Simulation summary

| crystal | symmetry | system | functional | remark | result |
|---|---|---|---|---|---|
| AlSBr | R3m, no. 160 | - | r2SCAN0 | - | calculated minimum direct energy gap 4.829 eV |
| Y3SiN | Cmcm | +1% biaxial strain in the (001) plane | PET-OMat-S (machine-learned potential) | - | volume 21.2 Å^3/atom |
| RuPdAs | F-43m | - | DFT (PBEsol) | - | formation energy per atom -0.20 eV atom⁻¹ |
| Cs2HfCl4Br2 | C2/m | - | rSCAN | - | calculated electronic band gap 4.20 eV |
| Zn4NiLu | F-43m, no. 216 | lattice fixed to that of LuRuZn4 | revTPSS | - | density of electronic states g(E) within roughly 0.2 eV on either side of the Fermi level 0.602 states/eV per atom |
| Mo2Co2Nb3 | R-3m, no. 166 | - | BEEF-vdW | - | magnetic moment per atom 0.48 μ_B/atom |
| ZrI2 | R-3, no. 148 | - | PET-MAD-S 1.6 (machine-learned potential) | doubtful: it includes the strain energy of another functional's geometry | energy difference ΔE with respect to the R3m phase 37.49 meV atom⁻¹ |
| Gd3Se2F4 | I4/mmm | on the lattice of Gd3S2F4 | hybrid DFT (HSE06) | - | calculated electronic band gap 0.00 eV |
| Ga2STe2 | Imm2, no. 44 | +1.5% (100) biaxial strain | hybrid DFT (HSE06) | - | calculated electronic band gap 2.37 eV |
| CuV3N | Pm-3m, no. 221 | - | DFT (PBEsol) | - | formation energy per atom -0.55 eV atom⁻¹ |
| PbSnMo6 | P4/mmm, no. 123 | - | hybrid DFT (HSE06) | - | calculated electronic band gap 0.00 eV |
| ZnN4H8Cl2 | C2/m | - | SOGGA11 | doubtful: it relaxed to a cell whose proportions differ from the given one's by over 8% | median energy of optical transitions 10.55 eV |
| Ge4SiC5 | Cm | +1% uniaxial strain along [010] | DFT (r2SCAN) | doubtful | density of electronic states g(E) within roughly 0.2 eV on either side of the Fermi level 0.084 states/eV per atom |
| HfSrTeO6 | P312, no. 149 | - | MACE-MPA-0 (machine-learned potential) | without LO-TO splitting | maximum zone-center phonon frequency (no LO-TO splitting) 661 cm⁻¹ |
| ZnNiPtTi | I-4m2, no. 119 | - | BEEF-vdW | - | volume 14.1 Å^3/atom |
| Ti2WS6 | C2/m, no. 12 | - | r2SCAN+rVV10 | - | average distance from the Ti site to its 6 nearest neighbors 2.418 Å |
| AuAgK2Te2 | P-6m2, no. 187 | - | MACE-MPA-0 (machine-learned potential) | - | volume 33.4 Å^3/atom |
| GaInSb2 | P3m1, no. 156 | - | DFT (LDA) | - | Voigt–Reuss–Hill shear modulus 25.15 GPa; polycrystalline Young's modulus (Hill) 64.55 GPa; C11 84.89 GPa; C12 34.84 GPa; C13 26.04 GPa; C33 103.5 GPa |
| AuNaSe | Cmme, no. 67 | - | DFT (r2SCAN) | without LO-TO splitting | maximum zone-center phonon frequency (no LO-TO splitting) 238 cm⁻¹ |
| In3ScS6 | R-3, no. 148 | +1% (10-10) biaxial strain | M06 | - | calculated electronic band gap 2.44 eV |
| Sc6P4SeS | C2 | on the lattice of Sc6As4SeS | DFT (r2SCAN) | - | density of electronic states g(E) within roughly 0.4 eV on either side of the Fermi level 0.332 states/eV per atom |
| VSrS3 | Cmc21, no. 36 | - | DFT (r2SCAN) | - | density of electronic states g(E) within roughly 0.2 eV on either side of the Fermi level 0.378 states/eV per atom; spin polarization P close to the Fermi level 67.82 %; largest single-site spin moment (m_max) 0.927 μ_B |
| CsAgGeF6 | P312 | - | hybrid DFT (HSE06) | - | CBM effective mass 0.62 m_0 |
| MgAgZn2Se4 | P1 | - | rVV10 | - | density of electronic states g(E) within roughly 0.4 eV on either side of the Fermi level 0.424 states/eV per atom |